{"compound": "elementary step CO2* + * → CO* + O* on θ-CuAl2(001) with Al termination", "method": "optB88-vdW//rev-vdW-DF2", "remark": "not checked against measurements", "reaction energy E_rxn, non-interacting separate adsorbates [eV]": -0.83}
{"compound": "non-crystalline SiO2 with 4.1 surface OH groups per square nanometer", "system": "reaction OH* + APTES → C9H22NO3Si* + H2O (APTES = (3-aminopropyl)triethoxysilane), 1.45 nm² surface unit cell", "method": "HSE06-D3(BJ)//r2SCAN+rVV10", "remark": "not checked against measurements; one patch of a glass that a learned potential made; the slab has a lower form", "E(adsorbed products) − E(separated reactants) [eV]": -1.17, "overall energy change of reaction from isolated reactants to isolated products [eV]": -0.29, "desorption energy E_des of the gas-phase product [eV]": 0.88}